Simulation summary

Q: What does HSE06 hybrid DFT give for cubic intermetallic GdRu2 [Fd-3m, no. 227] (remark: not the ground state)?
A: The near-Fermi-level density of states (DOS, window half-width ≈ 0.2 eV) is 0.568 states/eV per atom, the spin polarization near EF is -25.75 % and the largest local magnetic moment (spin contribution) is 7.157 Bohr magnetons.